cubic SrTiO3 [Pm-3m], at 8 GPa / DFT (PBEsol) / static relative permittivity 269.0; vs measured: SrTiO3 (cubic, Pm-3m) at ambient pressure: static permittivity = 300
Cl1 Cs1 I1 K1 [R3m, rhombohedral], +1.12% shear strain between [1-100] and [0001] / DFT (PBE) / static relative permittivity 6.3